Calculated properties

a LaRbO<sub>2</sub>(11-20) slab (No. 166) (5.6 Å film) was studied in HSE06@PBE, where its calculated band gap equals 2.7 eV.